[LAK on r2SCAN geometries] a-In-Ga-O (cation ratio In:Ga = 1:5), O atom (bonded to 3 Ga; 3.97 Å from the defect) at an O vacancy holding two H (charge +2; as one H on metal and a hydroxyl; the missing O was bonded to 3 Ga; nearest metals Ga at 1.9 Å, Ga at 1.9 Å, Ga at 3.1 Å, Ga at 3.8 Å and Ga at 3.9 Å) (remark: such values missed their lab check; a learned potential made the glass): quadrupole coupling C_Q of ¹⁷O = 6.53 MHz
[LAK on r2SCAN geometries] a-Ga-Zn-O (cation ratio Ga:Zn = 2:1), O atom (bonded to 2 Ga and 1 Zn; 3.29 Å from the defect) at an O vacancy holding one H (charge +1; as H on metal; the missing O was bonded to 2 Ga and 2 Zn; nearest metals Ga at 2.2 Å, Zn at 2.4 Å, Ga at 2.4 Å, Zn at 2.6 Å and Ga at 3.5 Å) (remark: such values missed their lab check; a learned potential made the glass): quadrupole coupling C_Q of ¹⁷O = 4.23 MHz
[HSE06 on r2SCAN geometries] amorphous mixed oxide of indium, gallium and zinc in the atomic proportions 1:4:1, O atom (bonded to 1 In, 2 Ga and 1 Zn; 2.58 Å from the defect) at an O vacancy holding one H (charge +1; as H on metal; the missing O was bonded to 1 In, 2 Ga and 1 Zn; nearest metals Ga at 1.8 Å, Zn at 2.1 Å, Ga at 2.3 Å, In at 2.4 Å and Ga at 3.5 Å) (remark: such values missed their lab check; a learned potential made the glass): quadrupole coupling C_Q of ¹⁷O = -2.88 MHz
[LAK on r2SCAN geometries] amorphous mixed oxide of indium, gallium and zinc in the atomic proportions 3:2:1, O atom (bonded to 3 In and 1 Ga; 3.25 Å from the defect) at an O vacancy with one H 6.8 Å away (charge +1; as H on metal; the missing O was bonded to 2 In, 1 Ga and 1 Zn; the metals nearest to the vacant site are Zn at 1.9 Å, In at 1.9 Å, Ga at 2.3 Å, In at 2.5 Å and In at 3.4 Å) (remark: such values missed their lab check; a learned potential made the glass; includes a lasting rearrangement of the glass): quadrupole coupling C_Q of ¹⁷O = 1.85 MHz